Simulation summary

compound, system, method, remark, "binding energy at the deepest site in the host (free gas as zero, negative if bound, median across 5 cells) [eV]"
amorphous HfO2, one triplet O2 molecule, rev-vdW-DF2 on r²SCAN+rVV10 geometries, "not checked against measurements; a learned potential made the glass; the search can miss sites where the gas takes an electron or reacts; in some cells the gas is partly an ion, which semilocal DFT favours, or some of the gas's spin passes to the glass", 1.12